## yttrium zirconium antimonide (Y$_{4}$ZrSb$_{5}$) (I4/m, No. 87)
r2SCAN+rVV10 results
interband contribution to ε$_{2}$ at 0.5 eV: 12
interband contribution to ε$_{2}$ at 0.75 eV: 8.8
interband contribution to ε$_{2}$ at 1 eV: 9.1
interband contribution to ε$_{2}$ at 1.25 eV: 9.2
interband contribution to ε$_{2}$ at 1.5 eV: 10
interband contribution to ε$_{2}$ at 2 eV: 13